1. monocation [Ce(H2PO4)2(H2O)6]⁺ in water solution, square antiprismatic, doublet, ligand bound by 2 phosphoryl O, protonated at phosphoryl O ×4; ligand, in any protonation state: phosphate: ωB97M-V/SMD//B3LYP-D4 with no outer waters lowest Ce–O_P Wiberg bond index 0.44, highest Wiberg index of the Ce–O(phosphoryl) bonds to the ligand 0.48, smallest Ce–O(water) Wiberg bond index (WBI) 0.28, maximum cerium–water bond order (Wiberg) 0.30